We ran r²SCAN+U on Ba₂Co₂AlF₁₁ (P3₂, #145) and found that its piezoelectric charge coefficient d33 along the direction of its maximum is 21.8 pC/N, its piezoelectric coefficient e33 along the direction of its maximum is 0.68 C/m2, its max. clamped-film piezoelectric constant e31,f is 0.71 C/m2, its hydrostatic charge constant (dh) is 7.0 pC/N, its algebraically smallest principal piezoelectric strain constant under a polar-axis field is -7.4 pC/N and its largest shear piezoelectric strain constant is 25.9 pC/N.
When Ca₃VO₆ (Cmc2₁, #36) is calculated with DFT-r2SCAN, the piezoelectric charge coefficient d33 along the direction of its maximum is 3.0 pC/N, the piezoelectric coefficient e33 along the direction of its maximum is 0.35 C/m2, the max. clamped-film piezoelectric constant e31,f is 0.35 C/m2, the hydrostatic charge constant (dh) is 3.9 pC/N, the algebraically smallest principal piezoelectric strain constant under a polar-axis field is -0.2 pC/N and the largest shear piezoelectric strain constant is 4.0 pC/N.
When Li₅Ni₅Sn₂O₁₂ (C2, #5) is calculated with r²SCAN+U, the piezoelectric charge coefficient d33 along the direction of its maximum is 1.7 pC/N, the piezoelectric coefficient e33 along the direction of its maximum is 0.36 C/m2, the max. clamped-film piezoelectric constant e31,f is 0.31 C/m2, the hydrostatic charge constant (dh) is 1.0 pC/N, the algebraically smallest principal piezoelectric strain constant under a polar-axis field is -0.98 pC/N and the largest shear piezoelectric strain constant is 2.6 pC/N.
We ran r²SCAN+U on Li₂NiSiO₄ (Pmn2₁, #31) and found that its piezoelectric charge coefficient d33 along the direction of its maximum is 10.7 pC/N, its piezoelectric coefficient e33 along the direction of its maximum is 1.13 C/m2, its max. clamped-film piezoelectric constant e31,f is 1.08 C/m2, its hydrostatic charge constant (dh) is 2.9 pC/N, its algebraically smallest principal piezoelectric strain constant under a polar-axis field is -3.91 pC/N and its largest shear piezoelectric strain constant is 12.4 pC/N.
When Ag₂MnGeS₄ (I4̄, #82) is calculated with DFT-r2SCAN, the piezoelectric charge coefficient d33 along the direction of its maximum is 8.2 pC/N, the piezoelectric coefficient e33 along the direction of its maximum is 0.32 C/m2, the max. clamped-film piezoelectric constant e31,f is 0.40 C/m2, the hydrostatic charge constant (dh) is 0.0 pC/N and the largest shear piezoelectric strain constant is 18.6 pC/N.
We ran DFT-r2SCAN on InCrCl₆ (C2, #5) and found that its piezoelectric charge coefficient d33 along the direction of its maximum is 2.4 pC/N, its piezoelectric coefficient e33 along the direction of its maximum is 0.08 C/m2, its max. clamped-film piezoelectric constant e31,f is 0.11 C/m2, its hydrostatic charge constant (dh) is 1.2 pC/N, its algebraically smallest principal piezoelectric strain constant under a polar-axis field is -2.19 pC/N and its largest shear piezoelectric strain constant is 5.5 pC/N.